Computed values

We ran DFT-r2SCAN on Cr2CoGa in P4/mmm and found that its theoretical density is 7.78 g/cc, its energy relative to competing phases is 22 meV/atom, its cohesive energy is 3.71 eV per atom and its N(E_F) is 0.19 per eV per atom.
We ran DFT-r2SCAN on orthorhombic Ba₃RhAs₃ in Cmce and found that its calculated band gap is 0.2 eV.
We ran DFT-r2SCAN on tetragonal Ca₃Sb in P4₂/n and found that its theoretical density is 2.94 g/cc, its energy relative to competing phases is 47 meV/atom, its cohesive energy is 2.95 eV per atom and its N(E_F) is 0.36 per eV per atom.
We ran DFT-r2SCAN on trigonal Fe₃Ga₂Te₆ in P3̄m1 and found that its net spin moment is 0.0 μ_B/atom.